{"formula": "TiWV2O8", "sg": "P2", "case": "1 + 1 superlattice", "xc": "HSEsol", "magnetic moment per atom [μ_B/atom]": 0.3}
{"formula": "VSSe", "case": "2D sheet, parallel-stacked bilayer, Se on top of Se", "xc": "LDA", "magnetic moment per atom [μ_B/atom]": 0.1}
{"formula": "Cr₂RhCo", "sg": "Fm3̄m", "xc": "PBE", "magnetic moment per atom [μ_B/atom]": 1.5}
{"formula": "CrNi3", "sg": "Pmmn", "xc": "r²SCAN", "remark": "not the ground state", "magnetic moment per atom [μ_B/atom]": 0.5}